β-Ga2O3, C substituting for O next to interstitial Ga, defect charge +1, 4-fold Ga site (Ga–O 1.84–1.87 Å) and 3-fold O site (O–Ga 1.84–1.94 Å) / r2SCAN meta-GGA (remark: such values missed their lab check, which had only other elements) / Ga 2p XPS binding energy shift from the pristine host (initial-state approximation, one atom 1.3 Å away from the defect center): 0.21 eV / Ga 2p XPS binding energy shift from the pristine host (initial-state approximation, one atom 1.4 Å away from the defect center): 0.58 eV / Ga 2p binding-energy shift from the defect-free crystal in the initial-state approximation (average of 2 atoms 2.7 Å from the defect center): -0.12 eV / Ga 2p XPS binding energy shift from the pristine host (initial-state approximation, one atom 3.6 Å away from the defect center): 0.51 eV / Ga 2p XPS binding energy shift from the pristine host (initial-state approximation, one atom 3.8 Å away from the defect center): 1.13 eV / Ga 2p XPS binding energy shift from the pristine host (initial-state approximation, one atom 3.9 Å away from the defect center): 0.33 eV
a free-standing (101) film of 5 cation layers cut from tetragonal (P42/nmc) ZrO2, indexed on a 3.6 × 3.6 × 5.2 Å cell, with 6 H2O taken up on each face per 45 Å² cell / one-shot HSE06 on r2SCAN+rVV10 orbitals and geometries (remark: not checked against measurements) / E − E_ref (ref.: bulk monoclinic P21/c with isolated H2O at 0 K): -69.5 meV per cation / energy of the parent bulk crystal relative to the bulk monoclinic (P21/c) phase: 96.6 meV per cation
a-TiO2 with a surface OH coverage of 4.1 per nm², reaction [C2H5O]* + HfCl4 → Cl* + [C2H5O]HfCl3 at a full inhibitor layer of ethanol (bound by EtOH + OH* → C2H5O* + H2O; 4.1 per nm²), slab cell with a surface area of 1.46 nm² / HSE06-D3(BJ)//r2SCAN+rVV10 (remark: not checked against measurements; one patch of a glass that a learned potential made) / overall reaction energy, separated reactants to separated products: -0.08 eV
trimethylaluminum on Si(100)(2×1) with each dimer atom capped by one F, coverage 0.85 per nm², reacted: split into AlC2H6F (with F from the surface, on F) and CH3 (on Si), 1 Al-C bond opened / r2SCAN+rVV10 (remark: not checked against measurements; counts from the monomer, though the vapour can be largely dimers; other products may be lower) / ΔE_ads, reactive, from the gas phase (exothermic < 0): -2.27 eV